First-principles data

Formula & Symmetry & Case & Theory & Surface energy per unit area [J/m2] \\
\hline
spinel ZnRh$_{2}$O$_{4}$(1 1 1) slab & - & - & DFT (r2SCAN) & 1.8 \\
Al23B50 & P-1 & (001) surface & DFT (r2SCAN) & 2.1 \\